Calculated properties

We ran one-shot HSE06 on r²SCAN+rVV10 orbitals and geometries on a freestanding (010)-oriented Hf0.5Zr0.5O2 thin film 6 cation layers thick, cut from the ferroelectric orthorhombic Pca2_1 phase (c-axis polarization, alternating hafnium and zirconium planes, HCl uptake of 2 per 27 Å² per side) (remark: not checked against measurements; sensitive to the arrangement of H) and found that its change in ionisation energy from the bare film (from the bulk band edge, mean of both faces) is 1.00 eV.
We ran one-shot HSE06 on r²SCAN+rVV10 orbitals and geometries on a t-HfO2 (112) slab in vacuum (P42/nmc, 8 cation layers) (hkl in the 3.6 × 3.6 × 5.2 Å cell setting, NH-for-O substitution at 3 per 36 Å² on each face) (remark: not checked against measurements; sensitive to the arrangement of H) and found that its change in ionisation energy from the bare film (from the bulk band edge, mean of both faces) is -0.75 eV.
We ran one-shot HSE06 on r²SCAN+rVV10 orbitals and geometries on a free-standing (010) film of 6 cation layers cut from polar orthorhombic (Pca21) ZrO2 (polar axis c, with 2 HF taken up on each face per 27 Å² cell) (remark: not checked against measurements; sensitive to the arrangement of H) and found that its change in ionisation energy from the bare film (from the bulk band edge, mean of both faces) is -0.44 eV.